1. 4H-SiC [P63mc], Zn on Si's site, 4H polytype, hexagonal (h) Si site, charge -2: r2SCAN d(Zn–C) for the 4 closest C atoms 2.03 Å, Zn–C stretching force constant for the 4 nearest C neighbors 6.5 eV/Å²